C dangling bond (backed by three Si) near the interface of nitrided SiO2 on 4H-SiC(11-20), 0.8 Å into the 4H-SiC from interface 1 by HSE06 (remark: one site in one model; one charge is only metastable; this method failed its lab check) -> transition level above valence band of 4H-SiC (+1/0) -0.40 eV, transition level below conduction band of 4H-SiC (+1/0) 3.53 eV, transition level above valence band of amorphous SiO2 (+1/0) 2.14 eV, transition level below conduction band of amorphous SiO2 (+1/0) 5.34 eV